Pb3CdSn2Te3Se3 (space group Amm2)
functional: PET-OMat-S (machine-learned potential)
max. Γ phonon freq. (computed cell): 125.0 cm-1

Zn3GeO4(11-20) slab (space group R3m), 8.5 Å film
functional: r²SCAN
ionisation energy: 5.75 eV

CsCl-type YAu, neutral yttrium vacancy (V_Y), 32-atom cell, Au-rich
functional: GGA-PBEsol
energy of formation: 0.39 eV

ordered Cd0.5Zn0.5O (space group P-4m2), neutral fluorine at an interstitial site (F_i), 32-atom cell, from the pure elements
functional: LDA
energy of formation: -0.87 eV

InAlB2Sb4 (space group Cm)
functional: PBE+D3(BJ)
density of states within about 0.2 eV of the Fermi energy: 0.121 states/eV per atom

ordered Ga0.5Al0.5N (space group P3m1), neutral native gallium interstitial (Ga_i), 36-atom cell
functional: GGA-PBE
maximum host-atom displacement: 0.876 angstrom

chalcopyrite CuGaSe2, neutral gallium vacancy (V_Ga), 32-atom cell, from the pure elements
functional: GGA-PBE
energy of formation: 2.26 eV

SnSi5(010) slab (space group Imm2), 5.9 Å film, hydrogen-capped
functional: HSE06@PBE
computed minimum direct band gap: 1.745 eV

ordered GeS0.5Te0.5 (space group Cm), substitutional iodine on the sulfur site (I_S), under -2% of biaxial strain in the (100) plane ({0001} on the underlying hexagonal axes), 14.3% I
functional: GGA-PBEsol
lattice parameter along the a axis: 7.452 angstrom
lattice constant b: 3.902 angstrom
c-axis length: 6.664 angstrom
mean dopant–neighbour distance over the 3 closest atoms: 2.948 angstrom
change in average atomic volume: 2.833 %

ordered Ge1.5Si1.5N4 (space group P-6), neutral antisite germanium on the silicon sublattice (Ge_Si), 28-atom cell
functional: GGA-PBE
average outward displacement of the defect's nearest neighbors: 0.085 angstrom
maximum host-atom displacement: 0.097 angstrom

AlTaO4(001) slab (space group P2/c), 4.9 Å film
functional: HSE06@PBE
computed electronic band gap: 4.59 eV

Ti3CN2 (space group C2/m), neutral Ti vacancy (site 1 of 2), 30-atom cell
functional: GGA-PBEsol
average outward displacement of the defect's nearest neighbors: 0.071 angstrom
maximum host-atom displacement: 0.096 angstrom

Zr2CN (space group P4/mmm), neutral C interstitial, 32-atom cell
functional: optB86b-vdW
density of states within about 0.4 eV of the Fermi energy: 0.260 states/eV per atom

FePd3(110) slab (space group Pmmm), 8.9 Å film
functional: GGA-PBE
average nearest-neighbor distance: 2.650 angstrom
separation of the film's two opposite outermost atomic planes: 6.790 angstrom
minimum atomic pair distance r_min: 2.578 angstrom

Hf3Zr2S9Se (space group Cm), P substituting for S (site 4 of 9), 1 in 18
functional: r2SCAN+D3(BJ)-ATM
computed largest gap near E_F: 0.735 eV
computed energy separation between the highest filled and lowest empty states: 0.000 eV

hcp Ni (space group P63/mmc), (0001) surface, 10.0 Å film
functional: GGA-PBEsol
average nearest-neighbor distance: 2.432 angstrom
separation of the film's two opposite outermost atomic planes: 7.974 angstrom
minimum atomic pair distance r_min: 2.429 angstrom